DFT results

formula  space group  case  method  result
Yb-Pd compound YbPd2  #227  -  LDA  density of states within about 0.2 eV of the Fermi level 0.633 states/eV per atom
Ti-W-Al compound TiW2Al6  #21  external pressure of 6 GPa  SOGGA  density of states within about 0.2 eV of the Fermi level 0.770 states/eV per atom
Sr-Ag-Sn compound SrAg2Sn3  #191  keeping the SrAg2Al3 lattice  MS0  density of states within about 0.2 eV of the Fermi level 0.313 states/eV per atom
SnNbS2Se2  #164  -  vdW-DF  density of states within about 0.2 eV of the Fermi level 0.411 states/eV per atom
hafnium niobium platinum sulfide (HfNbPtS6)  #156  -3% equibiaxial strain in (0001)  r²SCAN+D3(BJ)  density of states within about 0.2 eV of the Fermi level 0.247 states/eV per atom; energy relative to the unstrained cell 24.37 meV/atom; mean in-plane stress, positive in tension -6.602 GPa
ThCr2Si2-type Co2SmP2  -  -  BEEF-vdW  density of states within about 0.2 eV of the Fermi level 1.622 states/eV per atom; spin polarisation near the Fermi level 71.79 %; largest spin moment on one atom 5.408 μB
TiTaSi3C5  #8  -  PBEsol  density of states within about 0.2 eV of the Fermi level 0.185 states/eV per atom
TiReCo4  F-43m  -  PBEsol  density of states within about 0.2 eV of the Fermi level 1.753 states/eV per atom; spin polarisation near the Fermi level -11.08 %; largest spin moment on one atom 0.465 μB